crystal & symmetry & case & method & remark & result \\
\hline
Ni$_2$Cu$_3$Al$_5$ intermetallic & #123 & - & DFT-PBE & doubtful: the k-mesh, or the interpolation on it, may be too coarse & density of states within about 0.2 eV of the Fermi level 0.308 states/eV per atom \\
cobalt platinum nickel silicide CoPtNi$_2$Si$_4$ & #6 & -0.8% strain applied along the [100] axis & DFT-PBE & - & density of states within about 0.2 eV of the Fermi level 0.290 states/eV per atom; energy relative to the unstrained cell 0.382 meV/atom; uniaxial stress, positive in tension -1.384 GPa \\
Co$_2$PdPt intermetallic & #11 & - & DFT (r2SCAN) & - & density of states within about 0.2 eV of the Fermi level 0.898 states/eV per atom; spin polarisation near the Fermi level -70.02 %; largest spin moment on one atom 2.068 μB \\
AlPN$_2$ & #51 & - & DFT (LDA) & - & density of states within about 0.2 eV of the Fermi level 0.267 states/eV per atom \\